{"formula": "cubic AlTiHf2", "sg": "Fm-3m", "xc": "LDA", "calculated VBM–CBM gap [eV]": 0.0}
{"formula": "tetragonal CuRbCs4O2Te", "sg": "P4/mmm", "xc": "HISS", "remark": "without LO-TO splitting", "ω_max(Γ) [1/cm]": 622}
{"formula": "orthorhombic AgPt2Ir", "sg": "Pmmm", "xc": "HSE06", "frequency of the lowest Γ-point optical mode (negative values denote imaginary frequencies) [1/cm]": 93.40}
{"formula": "orthorhombic TiAgCuFr2Te4", "sg": "C222", "xc": "mBEEF", "electron band mass [mₑ]": 1.13}
{"formula": "Cr3Si", "sg": "Fm-3m", "case": "on the lattice of Co3Si", "xc": "PBEsol+SOC", "net magnetic moment μ [μB per atom]": 0.0}
{"formula": "NaRhO2", "sg": "R3m", "xc": "r²SCAN", "E_form [eV per atom]": -1.3}
{"formula": "monoclinic Al2ScYN4", "sg": "C2/m", "case": "-1.2% biaxial strain in the (010) plane", "xc": "r²SCAN", "lattice parameter a [Å]": 10.05, "cell parameter along the b axis [Å]": 3.104, "c [Å]": 5.465, "mass density [g cm⁻³]": 4.805, "average nearest-neighbor distance [Å]": 2.100, "minimum distance from N to its nearest neighbors [Å]": 2.045}
{"formula": "Ti3Ru2Au", "sg": "P4/mmm", "xc": "PBEsol", "density of states N(E) averaged over approximately EF ± 0.2 eV [states/eV per atom]": 0.805, "G_Hill [GPa]": 69.34, "E_VRH [GPa]": 186.2, "C11 [GPa]": 330.9, "C12 [GPa]": 112.8, "C13 [GPa]": 169.2}